With r²SCAN, we obtain for SrLaAgBr6 (P-6) a D_calc of 5.17 g/cm³, a ΔE vs. competing phases of 17 meV per atom and a cohesive energy per atom of 3.76 eV/atom.

With r²SCAN+rVV10, we obtain for BaCuScTe3 (Cmcm) a D_calc of 6.00 g/cm³, a ΔE vs. competing phases of -32 meV per atom and a cohesive energy per atom of 4.38 eV/atom.

With r²SCAN+rVV10, we obtain for Cs3HoS3 (C2/m) a D_calc of 3.98 g/cm³ and a ΔE vs. competing phases of 62 meV per atom.

With r²SCAN+rVV10, we obtain for Ca2GeSbBr5 (P3m1) a D_calc of 3.84 g/cm³ and a cohesive energy per atom of 3.67 eV/atom.

Calculations on ZnInAlS3 (R3m) with r²SCAN yield a D_calc of 4.13 g/cm³, a ΔE vs. competing phases of 128 meV per atom and a cohesive energy per atom of 3.59 eV/atom.

With r²SCAN, we obtain for Ca2LaAlO5 (P4mm) a D_calc of 4.73 g/cm³ and a ΔE vs. competing phases of 58 meV per atom.

When LaNbO4 (C2/c) is measured, the density is 5.906 g/cm³ (monoclinic, powder, X-ray density, XRD unit cell). Calculations on fergusonite LaNbO4 (C2/c) with r²SCAN yield a D_calc of 5.86 g/cm³ and a cohesive energy per atom of 7.03 eV/atom.

With r²SCAN, we obtain for Pb2WO5 (C2/m) a D_calc of 7.98 g/cm³, a ΔE vs. competing phases of 4 meV per atom and a cohesive energy per atom of 5.35 eV/atom.

Calculations on ThTe2Cl2 (P-1) with r²SCAN+D4 yield a D_calc of 5.30 g/cm³.

Calculations on BiSbAs (P3m1) with r²SCAN+rVV10 yield a D_calc of 7.76 g/cm³, a cohesive energy per atom of 2.82 eV/atom and a DOS at E_F of 0.061 per eV per atom.

Calculations on ZrHCl (R-3m) with r²SCAN yield a D_calc of 4.49 g/cm³, a ΔE vs. competing phases of 55 meV per atom, a cohesive energy per atom of 4.35 eV/atom and a DOS at E_F of 0.28 per eV per atom.

Calculations on LiPCl6 (R-3) with r²SCAN yield a D_calc of 2.39 g/cm³, a ΔE vs. competing phases of 137 meV per atom and a cohesive energy per atom of 2.53 eV/atom.

Calculations on LiMgSBr (P4/nmm) with r²SCAN yield a D_calc of 3.12 g/cm³ and a ΔE vs. competing phases of 32 meV per atom.

With r²SCAN+rVV10, we obtain for CaIrN (P4/mmm) a D_calc of 8.42 g/cm³, a ΔE vs. competing phases of -60 meV per atom, a cohesive energy per atom of 5.62 eV/atom and a DOS at E_F of 0.28 per eV per atom.

With r²SCAN+rVV10, we obtain for Cs3Ge2Br9 (P3m1) a D_calc of 4.48 g/cm³, a ΔE vs. competing phases of -8 meV per atom and a cohesive energy per atom of 2.99 eV/atom.

Calculations on Tl4Al3Si3O12Cl (P-43n) with r²SCAN yield a D_calc of 4.87 g/cm³, a ΔE vs. competing phases of 30 meV per atom and a cohesive energy per atom of 5.53 eV/atom.

Calculations on Ca3Cu2Al7 (R-3m) with r²SCAN yield a D_calc of 3.17 g/cm³, a ΔE vs. competing phases of 4 meV per atom, a cohesive energy per atom of 3.62 eV/atom and a DOS at E_F of 0.36 per eV per atom.

As measured, Al(OH)3 (hexagonal AH3) has a density of 2.42 g/cm³. With r²SCAN+D4, we obtain for AlO(OH)·H2O (P21) a D_calc of 2.44 g/cm³ and a ΔE vs. competing phases of 30 meV per atom.

With r²SCAN, we obtain for CaSnSe2 (R-3m) a D_calc of 4.84 g/cm³, a ΔE vs. competing phases of 72 meV per atom and a cohesive energy per atom of 3.92 eV/atom.

With r²SCAN+D4, we obtain for Ho3O4Cl (R-3m) a D_calc of 8.11 g/cm³.

With r²SCAN, we obtain for Ni2Cr2S5 (C2/m) a D_calc of 4.34 g/cm³, a ΔE vs. competing phases of 61 meV per atom and a cohesive energy per atom of 4.19 eV/atom.

Calculations on Li3Pd2Br7 (P-1) with r²SCAN+rVV10 yield a D_calc of 4.78 g/cm³, a ΔE vs. competing phases of 63 meV per atom and a cohesive energy per atom of 3.02 eV/atom.

Calculations on Ni3ZnGaSn (P-6m2) with r²SCAN yield a D_calc of 7.99 g/cm³, a ΔE vs. competing phases of 36 meV per atom, a cohesive energy per atom of 3.84 eV/atom and a DOS at E_F of 0.37 per eV per atom.

With r²SCAN+D4, we obtain for ZnCN2 (I-42d) a D_calc of 3.40 g/cm³ and a ΔE vs. competing phases of -126 meV per atom.

Experimentally, ZrGeTe (P4/nmm) has a density of 7.51 g/cm³ (tetragonal, directly measured, not X-ray). Calculations on ZrGeTe (P4/nmm) with rev-vdW-DF2 yield a D_calc of 7.44 g/cm³, a ΔE vs. competing phases of -63 meV per atom and a DOS at E_F of 0.19 per eV per atom.

With r²SCAN, we obtain for CaLuRuH6 (F-43m) a D_calc of 6.17 g/cm³, a ΔE vs. competing phases of 65 meV per atom, a cohesive energy per atom of 3.57 eV/atom and a DOS at E_F of 0.19 per eV per atom.

With r²SCAN, we obtain for TiSnO4 (P21212) a D_calc of 5.78 g/cm³ and a cohesive energy per atom of 5.77 eV/atom.

With r²SCAN, we obtain for AlSiP4 (P21/c) a D_calc of 3.00 g/cm³, a cohesive energy per atom of 3.85 eV/atom and a DOS at E_F of 0.324 per eV per atom.

With r²SCAN, we obtain for BaGeN2 (I-42d) a D_calc of 6.27 g/cm³, a ΔE vs. competing phases of 60 meV per atom and a cohesive energy per atom of 4.50 eV/atom.

Experimentally, TiOF2 (cubic, Pm-3m) has a density of 3.09 g/cm³ (X-ray diffraction). With r²SCAN, we obtain for TiOF2 (P-6m2) a D_calc of 2.79 g/cm³, a ΔE vs. competing phases of 30 meV per atom and a cohesive energy per atom of 5.86 eV/atom.

Calculations on LiSn2 (Pbam) (spin-paired calculation) with r²SCAN yield a D_calc of 5.91 g/cm³, a cohesive energy per atom of 2.86 eV/atom and a DOS at E_F of 0.373 per eV per atom.

Calculations on NaTa(BO3)2 (R-3c) with r²SCAN yield a D_calc of 4.79 g/cm³, a ΔE vs. competing phases of 27 meV per atom and a cohesive energy per atom of 6.57 eV/atom.